DFT results

Compound	Symmetry	Case	Method	Remark	Result
adsorbed SiH2I2 on θ-phase TaN(0001) with every next-layer N site taken by NH	-	coverage 1.12 per nm², intact	r2SCAN+rVV10	an idealized termination; at best metastable, as a reacted form is lower in r2SCAN+rVV10	net Bader charge of the adsorbate 0.02 e; adsorption-induced work function change 0.07 eV
the reaction Ir(acac)3* → Ir(CH3C(O)CC(CH3)O)(acac)2* + H* on Ir(111) precovered with 23.0 B per nm²	-	1.61 nm² cell, acac: acetylacetonate	rev-vdW-DF2	this method missed its lab check on clean surfaces' barriers; the layer has a lower arrangement that the search missed; the barrier may be too high, as the path starts above the reactants' lowest state; the search may have missed a lower arrangement of the layer	E_TS − E_IS, with the adsorbed reactant as initial state 1.57 eV; E_TS relative to the gas-phase reactant -0.43 eV; E_TS(covered) − E_TS(clean), both relative to the gas phase 1.29 eV
Si-I	-	pair made of a substitutional Au atom and a substitutional In atom, charge 0, spin 1, about C3v symmetry, nucleus: Si with 4 Si at 2.35 to 2.36 Å, 7.73 Å from the atom with the most spin, mean of 6 alike	DFT-HSE06	the ground state is unsure	site spin magnetisation (Voronoi-cell integration) 0.012 electrons; PAW-sphere s spin population of the atom 0.001 electrons; atomic p spin population ρ_p (PAW sphere) 0.005 electrons; integrated d spin density inside the atomic PAW sphere 0.001 electrons
hexagonal La2O3	P-3m1	Hf on La's site next to Sr on La's site, charge +1, spin 1/2, about C1 symmetry, nucleus: O with 1 O at 2.42 Å and 5 La at 2.66 to 2.81 Å, with the most spin	PBEsol on HSE06 geometries	a lower, rearranged state exists	¹⁷O isotropic hyperfine coupling constant -36.8 MHz; ¹⁷O dipolar hyperfine coupling T (A∥ = a_iso + 2T) -83.7 MHz; C_Q(¹⁷O) -9.19 MHz; site spin magnetisation (Voronoi-cell integration) 0.574 electrons
single O atom on free-standing monolayer 1H-MoS2 with two S vacancies, one per face, as close together as possible	-	-	rev-vdW-DF2 on r2SCAN+rVV10 geometries	r2SCAN+rVV10 missed the one such barrier measured; bonds of the sheet break open; partly strain, at r2SCAN+rVV10's lattice constant	energy of the membrane-crossing transition state relative to the separated atom and sheet -5.93 eV; transition-state energy for passing through the sheet, relative to ½ O2 -2.87 eV; energy relative to an adatom on the pristine sheet, at the transition state for passing through -2.31 eV
one additional C atom incorporated in an amorphous Ti35Al15N50 matrix	-	in one cell, at the highest saddle of the easiest endless path, with nearby atoms N 1.81, Ti 2.00, Ti 2.02, Ti 2.06, Ti 2.19, Ti 2.24 Å away, without zero-point energy	DFT-r2SCAN	not checked against measurements; a site's energy may be too low, if the glass itself settled; a most stable site has a host atom moved to another place, and a lower one may have been missed; an unconverged hop may be higher; for H in metallic glasses such barriers are mostly above the measured ones; a learned potential made the glass	energy barrier to diffusion E_diff 3.66 eV
the gas-phase protolysis NbCl4I + HI → NbCl3I2 + HCl	-	-	transition-state theory with Eckart tunneling on PBE0-D3(BJ)//ωB97X-D3(BJ)	the same calculation in ωB97M-V missed its lab check on rates	log10 k_HPL at 100 °C (k in cm³/molecule/s) -16.1; log10 k_HPL at 200 °C (k in cm³/molecule/s) -15.6; log10 k_HPL at 300 °C (k in cm³/molecule/s) -15.2; log10 k_HPL at 400 °C (k in cm³/molecule/s) -14.9
Ir monomer at a close-packed step on Pt(100)	-	-	transition-state theory on PBEsol with r2SCAN+rVV10's prefactor	the same calculation in r2SCAN+rVV10 missed its lab check on barriers; the adatom is metastable, as it's lower once it enters or rearranges the surface; functionals disagree on its spin	terrace hopping rate per path at 25 °C 1e-12 s⁻¹; terrace hopping rate per path at 100 °C 8e-08 s⁻¹; terrace hopping rate per path at 250 °C 0.031 s⁻¹; terrace hopping rate per path at 400 °C 38 s⁻¹
first intermediate in the aqueous cleavage of the Si-O bond of SiF3-OSn(OH)3 (a cluster model of a silicate of Sn) by water (helped by H3PO4)	-	3 further explicit waters, etchant at 1 mol/L, associative path; at this point: adduct	ωB97M-V/SMD//B3LYP-D4	-	WBI(Si–O_leaving) 0.81; q_IAO(central Si) 2.01 e; q_IAO(leaving O) -1.04 e
vacant N site near the boundary between Si3N4 and GaN(1-100)	-	1.6 Å into the GaN from interface 2, at a site bonded to 4 Ga	DFT-HSE06	one site in one model; one charge is only metastable; a charge may be bound only by the small cell; this method missed its lab check	-2/-3 CTL relative to the GaN VBM 4.14 eV; CTL (-2/-3) depth below the GaN CBM -0.93 eV; Fermi level above the amorphous Si3N4 VBM at which charge states -2 and -3 have equal formation energy 3.14 eV; E_CBM(a-Si3N4) − ε(-2/-3) 1.31 eV
the aqueous cleavage of the Si-Ge bond of Si(GeH3)(OH)F-GeH3 (a cluster model of SiGe) by F⁻	-	3 further explicit waters, etchant at 1 mol/L, associative path	ωB97M-V/C-PCM//B3LYP-D4	this method missed its lab check; ωB97M-V's barriers for Ge and SiGe are far above those from measured etch rates	Gibbs free energy of activation ΔG‡ at 25 °C for the greatest climb from the reactants or any previously reached minimum 22.3 kJ mol⁻¹; per-bond log10 TST rate (rate in s⁻¹) for 1 M etchant at T = 25 °C 8.9
diamond (C)	-	Be–vacancy pair, charge +1, spin 1/2, about Cs symmetry, nucleus: Be with 6 C at 1.95 to 2.07 Å, part of the defect, 2.03 Å from the atom with the most spin	DD-PBE0 on HSE06 geometries	may not be the lowest state of this charge	isotropic part of the beryllium-9 hyperfine coupling tensor 3.16 MHz; axial hyperfine constant (A∥ − a_iso)/2 of the ⁹Be nucleus -3.05 MHz; C_Q(⁹Be) 1.15 MHz; site spin magnetisation (Voronoi-cell integration) 0.129 electrons
(100)-oriented Si0.5Ge0.5 with a 2×1 surface whose dimer atoms each carry one Cl	-	etch step (*Ge)2SiCl2 → the surface without it + SiCl2(g) (SiCl2 leaving; once the site has reacted with 1 HCl), at the Si that starts bonded to Cl at 2.05, Cl at 2.07, Ge at 2.40 and Ge at 2.41 Å, whose 2.41 Å bond breaks, whose 2.40 Å bond breaks, 1.22 nm² cell	HSE06-D3(BJ)//r2SCAN+rVV10	r2SCAN+rVV10 missed its lab check on barriers; includes the strain of a crowded layer; one random arrangement of the alloy; the saddle may be that of another motion	activation energy barrier 1.95 eV; reverse activation energy relative to the adsorbed products 0.05 eV; overall activation barrier including desorption (largest uphill energy difference from any state to a later one) 2.82 eV
lone Cu atom adsorbed on Ag(111) with both in-plane lattice constants expanded by 3%	-	-	RPBE	the same calculation in r2SCAN+rVV10 missed its lab check on metal adatoms	energy of adsorption from the free atom (negative for stable adsorption) -1.982 eV
Sn-for-Si substitution at one site 0.6 Å below the Si-terminated hexagonal MoSi2(10-11) surface	-	-	BEEF-vdW on rescaled rev-vdW-DF2 geometries	the same calculation in rev-vdW-DF2 missed its lab check on pure metals	substitution energy E_sub (Sn from solid α-Sn, Si to solid Si) -0.09 eV; ΔE_seg (this site minus the equivalent site at 4.5 Å depth) -2.29 eV
HfO2	Pca21	Si atom occupying a Hf lattice site, net spin 1 μB at charge -1 and 0 μB at charge -2	DD-r2SCAN	such values missed their lab check	E_opt (vertical), electron photoionization to the conduction band from charge -2 2.65 eV; classical (Franck-Condon) emission energy for radiative hole capture at charge -2 4.23 eV; vertical photoionization energy for hole emission from charge state -1 6.84 eV
a-SiC:H (42 at.% H, Si40C44H60)	-	reaction Si-C + HBr → Si-Br + H-C of one molecule with one Si-C bond, at one 1.89 Å bond picked for a low product, with the attacked Si bonded to 4 C, and the leaving C to 1 H and 3 Si at angles of 84°, 113° and 116° to the bond	rev-vdW-DF2 on r2SCAN+rVV10 geometries	the same calculation in r2SCAN+rVV10 missed its lab check on reaction energies; the glass is a bond-switching model	energy change on reaction, starting from the free gas and the gas-free glass (negative when favoured) -1.42 eV
Mg in place of Hf at the 180° domain wall on (100) in polar orthorhombic (Pca21) Hf0.5Zr0.5O2	-	with the tetragonal pattern reversed and the polar layers in register, cations ordered in planes that alternate along c, charge -2, defect at (0, 0, 0) of the non-polar parent's cell, one defect per 51 Å² of wall, wall moving with oxygen crossing the cation plane	HSE06 on r2SCAN+rVV10 geometries	not checked against measurements	E_b of the pristine domain wall (same wall area) 0.106 eV
amorphous 1:1:2 indium-gallium-zinc oxide	-	Zn atom (bonded to 4 O; 2.86 Å from the defect) at an O vacancy (charge +2; the missing O was bonded to 4 Zn; nearest metals Zn at 1.9 Å, Zn at 2.2 Å, Zn at 2.4 Å, Zn at 2.7 Å and Zn at 2.9 Å)	HSE06 on r2SCAN geometries	such values missed their lab check; a learned potential made the glass	electric quadrupole interaction constant C_Q(⁶⁷Zn) 21.3 MHz
clean Mo(110)	-	band of the umbrella of CH3 bonded to O (one mode per cell) at the reacting site before the step OMe* → O* + CH3* (earlier: OMe is adsorbed alone), 1.1 nm² cell	DFT-PBEsol	not checked against measurements	infrared intensity per cell for polarization perpendicular to the surface 6.1 km/mol
B1 MgO	-	pair made of a F atom occupying an O lattice site and a Mg vacancy defect, charge +1, spin 1, about Cs symmetry, nucleus: O with 6 Mg at 2.06 to 2.14 Å, 2.94 Å from the atom with the most spin, mean of 3 alike	DFT-HSE06	HSE06, which gave the structure, may spread the hole too far	atomic p spin population ρ_p (PAW sphere) 0.026 electrons
Al7BN8	Cm	Ni atom occupying a B lattice site, an ordered alloy	DD-RSH-CAM	this method missed its lab check on levels	PL band width W(300 K) for electron capture by the 0 state 0.68 eV
Fe	Im-3m	cleavage through a sheet of interstitial H in the (110) plane, 4.55 H per nm² or 1 per 4 primitive cells of the plane, neutral cell, cut between atomic planes 1.97 Å apart, with H in the crystal before cleaving	DFT-PBEsol	-	H Bader charge -0.35 e; shortest H-Fe interatomic distance 1.636 Å; H magnetic moment 0.02 μ_B; expansion perpendicular to the sheet 0.11 Å
HfSiO4	I41/amd	pair made of an Al atom occupying a Si lattice site and the H interstitial, in its lowest form at each charge	HSEsol	the supercell may bias an open shell's anisotropy; not checked against measurements	lowest eigenvalue of the elastic dipole tensor in charge state +1, with the Fermi level at the VBM (positive for lattice expansion) 6.3 eV; intermediate principal value of the elastic dipole tensor (positive = expansive) for charge state +1, Fermi level at the VBM 7.4 eV; largest principal value of the elastic dipole tensor in charge state +1 with the Fermi level at the VBM (positive for lattice expansion) 14.2 eV
CuAl2	I4/mcm	K atom occupying an Al lattice site	RPBE on r2SCAN geometries	not checked against measurements	K impurity formation energy, referenced to bulk K and bulk Al 2.64 eV
gaseous CoCp(PF3)	-	name: (cyclopentadienyl)(trifluorophosphine)cobalt	B2GP-PLYP-D3(BJ)//ωB97X-D3(BJ)	not checked against measurements	VIE 8.14 eV
hydroxylated rutile SnO2(110) with 4.7 terminal and 4.7 bridging OH groups per nm²	-	reaction O-H* + Sn(OtBu)4 → O-Sn(OtBu)3* + tBuOH (first ligand exchange), 1.29 nm² cell	r2SCAN+rVV10	sensitive to the slab's thickness	Sn-O bond length of the newly formed bond in the product 2.01 Å
clean Cu(111)	-	C atom (bonded to 3 H and Si; one of 3 alike) of intact adsorbed trimethyl(pyrrolidino)silane, coverage 0.67 per nm²	RPBE ΔSCF on r2SCAN+rVV10 geometries	its lab check passed, but had no case like this	C 1s core-level binding energy (CLBE, Fermi-level reference, aligned to one measured peak) 284.01 eV
an extra Ni atom in amorphous La2Si2O7	-	charge +1, Fermi level at mid-gap, mean over cells' lowest sites	HSE06 on r2SCAN geometries	not checked against measurements; a learned potential made the glass; the glass settled further in some cells	solution energy relative to a free Ni atom -3.19 eV
LiF(100)	-	ligand transfer F* + Htfac → tfac* + HF (tfac = trifluoroacetylacetonate), which hands tfac to a top Li atom (originally bonded to 5 F), 1.18 nm² cell	r2SCAN+rVV10	this method missed its lab check on barriers; a higher saddle may lie on the way; a lower path may exist; the barrier may be largely the molecule's release from another site; the saddle may be that of another motion	activation barrier relative to the adsorbed state 1.96 eV; E_TS − E_separated reactants 1.21 eV; reverse activation energy from the adsorbed products 0.16 eV
β-Si3N4(0001) with 6.0 NH2 and 6.0 NH per nm²	-	reaction B-N-H* + AlMe3 → B-N-AlMe2* + CH4 (next cycle's ligand exchange; following N-H* + BCl3 → N-BCl2* + HCl and then N-BCl2* + NH3 → N-BCl(NH2)* + HCl and then N-BCl(NH2)* + NH3 → N-B(NH2)2* + HCl; the grafted B is bonded to one NH of the surface), 1.50 nm² cell	rev-vdW-DF2//r2SCAN+rVV10	not checked against measurements	energy of adsorption of the unreacted species (exothermic taken as negative) -1.33 eV; E(separated products) − E(separated reactants) -1.78 eV; overall reaction energy at the most favourable site found (isolated reactants → isolated products) -1.89 eV; ΔE_rxn from separated reactants to products still adsorbed on the surface -1.87 eV; desorption energy of the gaseous byproduct 0.09 eV
clean Rh(111)	-	band of the antisymmetric Rh-N stretch of N bonded to two C and two Rh (mixed with the skeletal bend at N bonded to two C and two Rh; one mode per cell) at the reacting site before the step NMe2* + H* → HNMe2 (earlier: HNMe2 dissociates at a bond to H), 1.0 nm² cell	DFT-PBEsol	-	average length of the stretching bonds 2.069 Å